Simulation summary

Al$_{2}$Au$_{5}$Mg (space group Cmmm, #65)
functional: LDA
remark: doubtful: it includes the strain energy of another functional's geometry
energy of mixing ΔE$_{mix}$ (reference states: Mg$_{3}$Al and Au$_{3}$Al, both in space group I4/mmm): -163.2 meV atom⁻¹